- La2Ni5Ga3 (Ibam): r2SCAN permittivity at 633 nm (ε1) -7.9, permittivity at 633 nm (ε2) 19
- Sc<sub>5</sub>PtIn<sub>4</sub> (P4/mmm): r2SCAN states at the Fermi level per eV per atom of its element (Sc 3d) 0.82, states at the Fermi level per eV per atom of its element (Pt 5d) 0.23, states at the Fermi level per eV per atom of its element (In 5s) 0.026, states at the Fermi level per eV per atom of its element (In 5p) 0.23